## β-Si3N4, oxygen in an interstitial position, lowest formation energy configuration for each q
DD-r²SCAN results
remark: not checked against measurements
(+1/0) charge transition level above the VBM: 0.51 eV
∂(ε(+1/0) − E_VBM)/∂P: -49 meV/GPa
pressure coefficient of E_C − ε(+1/0): 63 meV/GPa

## amorphous Ga-Zn-O with Ga:Zn = 5:1, Ga atom (with a share of the trapped electrons; neighbours O at 1.84, 1.95 and 1.95 Å; nearest metal Ga at 2.41 Å; 2.42 Å from the defect) at interstitial H (charge -1; as a hydroxyl; nearest metals Ga at 2.3 Å, Ga at 2.4 Å, Ga at 2.4 Å, Ga at 2.9 Å and Ga at 3.0 Å)
HSE06 ΔSCF on r²SCAN geometries results
remark: not checked against measurements; a learned potential made the glass; metals trap two of the electrons, and in HSE06 such forms are almost never as stable as charge +1; without the cell's charged background, about 0.2 eV higher per unit of positive charge
Ga 2p core-level binding energy shift relative to the Ga average in the defect-free film: -0.91 eV

## gaseous ZrMe3, name: trimethylzirconium
ωB97X-D3(BJ) results
energy of zero-point vibrations: 2.739 eV

## β-Ga2O3 in C2/m, C on O's site, on the O site with 3 Ga neighbours at a mean 1.87 Å, net spin 1 μB at charge +5 and 0 μB at charge +4
r2SCAN meta-GGA results
remark: it has rearranged away from the named sites; the same atoms are lower as another defect; an unsure charge correction; one vibration describes it poorly; one charge would lose its carrier to a band; the host also self-traps holes; from an extrapolated curve; such barriers missed their lab check, and real ones can be far lower
hole capture barrier from Marcus theory (initial charge state +4): 0.56 eV

## otherwise clean Si(001)-2×1 with one P atom at the nearest like top-layer site not bonded to the site, reaction BH2* → BH* + H* (decomposition of an adsorbed fragment; the group's H moves to a surface Si atom that is three or more bonds from its site, and its B atom bonds to a surface Si atom that is two bonds from its site) at the two atoms of one dimer (Si-BH2 and Si-H), surface supercell of 2.36 nm²
rev-vdW-DF2//r²SCAN+rVV10 results
remark: not checked against measurements; a bare dimer is flat rather than buckled in some state; the surface rearranged as it relaxed
ΔE_rxn: -0.23 eV
reaction energy for forming the product at the most favorable site found: -0.60 eV

## gas-phase dissociation GaMe3(OH2) → GaMe3 + H2O
ωB97M-V//ωB97X-D3(BJ) results
remark: not checked against measurements
BDE(0 K): 0.38 eV

## gas-phase dissociation nBuNH2 → NH2CH2CH2 + C2H5, parent molecule: butylamine
ωB97M-V//ωB97X-D3(BJ) results
remark: not checked against measurements
BDE(0 K): 3.72 eV

## a 2-atom Ni cluster on monolayer WS2, lowest form found, unreacted with the surface
DFT (PBEsol) results
remark: the same calculation in r2SCAN+rVV10 missed its lab check
average adatom–adatom binding energy per atom of the cluster, isolated-adatom reference (positive = attractive): 0.05 eV
ΔE for detaching one adatom to infinite separation on the surface: 0.10 eV
E/atom above the bulk metal: 1.61 eV
per-atom atomisation energy of the adsorbed cluster into gas-phase atoms, leaving the clean slab: 3.85 eV